{"formula": "Sc6TeO12", "sg": "R-3", "case": "Ti substituting for Sc, 1 in 12", "xc": "TASK", "net spin magnetization integrated over the cell [μB]": 1, "maximum local spin moment [μB]": 0.245}
{"formula": "AlCo₂Mo", "sg": "P4/mmm", "case": "point defect Cᵢ⁰, 32 atoms/cell", "xc": "HSE06", "density of states within about 0.4 eV of the Fermi energy [states/eV per atom]": 0.306}
{"formula": "SnRuCa", "sg": "P4/nmm", "case": "(100) surface plane, 11.3 Å thin film", "xc": "PBEsol", "density of states within about 0.2 eV of the Fermi energy [states/eV per atom]": 0.663}
{"formula": "Pd2Sb", "sg": "Cc", "case": "Ge substituting for Sb (9-fold site), 1 in 12", "xc": "r2SCAN", "density of states within about 0.4 eV of the Fermi energy [states/eV per atom]": 0.307}
{"formula": "V3GaO8", "sg": "Cm", "xc": "vdW-DF", "maximum local spin moment [μB]": 0.894}
{"formula": "TaSi₂C₃", "sg": "Cm", "case": "point defect V(Si)⁰ (site 2 of 4), 36 atoms/cell", "xc": "r2SCAN", "average displacement of first-nearest-neighbor atoms away from the defect site [Å]": 0.284, "displacement d_max of the most displaced host atom [Å]": 0.577}
{"formula": "Pd₄P", "sg": "I4₁/a", "case": "(001) surface plane, 5.6 Å thin film", "xc": "r2SCAN", "theoretical electronic band gap [eV]": 0.00}
{"formula": "Sn₂SrTe₃", "sg": "C2/m", "case": "(010) surface plane, 13.7 Å thin film", "xc": "r²SCAN+SOC", "specific surface energy [J m⁻²]": 0.41}
{"formula": "AuYO₂", "sg": "R3̄m", "xc": "PBEsol", "effective mass of electrons [mₑ]": 0.37}
{"formula": "K2NaIrH6", "sg": "Fm-3m", "case": "(110) surface, 8.5 Å film", "xc": "r2SCAN", "specific surface energy [J m⁻²]": 0.52}
{"formula": "Zn₂Mg₂Sr", "sg": "I4/mmm", "case": "point defect Nᵢ⁰, 25 atoms/cell", "xc": "PBEsol", "density of states within about 0.4 eV of the Fermi energy [states/eV per atom]": 0.562}
{"formula": "Bi₂Sb₄SeTe₈", "sg": "Cm", "case": "isolated sheet, 1 layer thick", "xc": "r²SCAN+D3(BJ)", "cleaving energy [J m⁻²]": 0.32}
{"formula": "AuPd₉Mg₄P₄", "sg": "Cmmm", "case": "pair in the middle configuration", "xc": "optB88-vdW", "density of states within about 0.4 eV of the Fermi energy [states/eV per atom]": 0.256}
{"formula": "PdRa₂O₃", "sg": "Immm", "case": "(001) surface plane, 13.5 Å thin film", "xc": "HSE06", "theoretical minimum direct energy gap [eV]": 2.058}
{"formula": "LiLuSTe", "sg": "P3m1", "case": "(11-20) surface, 12.2 Å film", "xc": "r²SCAN+D3(BJ)+SOC", "ionization energy [eV]": 5.21}
{"formula": "PdCs₂I₂Cl₄", "sg": "I4/mmm", "case": "(100) surface plane, 12.1 Å thin film", "xc": "PET-OMat-S (machine-learned potential)", "specific surface energy [J m⁻²]": 0.08}
{"formula": "Hf₃Si₃N₈", "sg": "C2", "case": "point defect V(N)⁰ (site 4 of 4), 28 atoms/cell", "xc": "r2SCAN", "net spin magnetization integrated over the cell [μB]": 1, "maximum local spin moment [μB]": 0.357}
{"formula": "AuLaGe", "sg": "P6̄m2", "xc": "HSE06", "density of states within about 0.4 eV of the Fermi energy [states/eV per atom]": 0.452}
{"formula": "Pt₃Mo", "sg": "I4/mmm", "xc": "r2SCAN", "a-axis length [Å]": 3.883, "c lattice constant [Å]": 8.067}
{"formula": "GaCuZr", "sg": "P6̄m2", "case": "(112̄0) surface plane, 4.1 Å thin film", "xc": "HSE06", "theoretical electronic band gap [eV]": 0.00}
{"formula": "In₄Rh₂IrBa", "sg": "C2/m", "xc": "vdW-DF2", "density of states within about 0.4 eV of the Fermi energy [states/eV per atom]": 0.571}
{"formula": "Ta2WMoN4", "sg": "P3m1", "case": "O substituting for N (next to 6 Ta), 1 in 16", "xc": "PBEsol", "density of states within about 0.4 eV of the Fermi energy [states/eV per atom]": 0.305}
{"formula": "Sn₃Pb₃SeTe₅", "sg": "P2/m", "case": "(110) surface plane, 7.7 Å thin film", "xc": "HISS", "theoretical electronic band gap [eV]": 1.08}
{"formula": "Al₆GaPAs₆", "sg": "R3m", "case": "point defect V(Al)⁰ (site 3 of 6), 42 atoms/cell", "xc": "r2SCAN", "average displacement of first-nearest-neighbor atoms away from the defect site [Å]": -0.160, "displacement d_max of the most displaced host atom [Å]": 0.175}
{"formula": "GaNi₂La₂", "sg": "Cmmm", "case": "(100) surface plane, 7.9 Å thin film", "xc": "rMS-RPBEl", "remark": "doubtful: it includes the strain energy of another functional's geometry", "specific surface energy [J m⁻²]": 1.08}
{"formula": "Zn₂CdPbSe₄", "sg": "I4̄", "xc": "r²SCAN+SOC", "theoretical electronic band gap [eV]": 1.18}
{"formula": "SrScIn", "sg": "P4/nmm", "case": "(100) surface, 12.3 Å film", "xc": "HSE06", "ionization energy [eV]": 3.45}
{"formula": "Rh₃MnSc₂", "sg": "Cmmm", "xc": "r²SCAN+rVV10", "net magnetization [Bohr magnetons per atom]": 0.76}
{"formula": "AlBN₂", "sg": "R3m", "case": "(112̄0) surface plane, 8.5 Å thin film", "xc": "vdW-DF-cx", "remark": "doubtful: it includes the strain energy of another functional's geometry", "specific surface energy [J m⁻²]": 1.82}
{"formula": "Hf2AsP", "sg": "R3m", "case": "(11-20) surface, 5.5 Å film", "xc": "mBEEF", "workfunction [eV]": 4.31}
{"formula": "Zn₆La₆Mg₁₂AsP₁₇", "sg": "P31m", "xc": "HSE06", "a-axis length [Å]": 7.178, "c lattice constant [Å]": 21.48}
{"formula": "Sn₂Pb₄S₃Te₃", "sg": "P3m1", "xc": "r2SCAN", "a-axis length [Å]": 4.383, "c lattice constant [Å]": 21.66}